HSE06 gives a Pd-for-Zr substitution (PdZr) in monoclinic ZrO2 (charge +1, spin 1/2, about C1 symmetry, nucleus: Zr with 7 O at 2.04 to 2.30 Å, 4.78 Å from the atom with the most spin) (remark: not checked against measurements; a lower, rearranged state exists) a ⁹¹Zr quadrupole coupling constant C_Q of -28.2 MHz and an asymmetry parameter η of 0.48.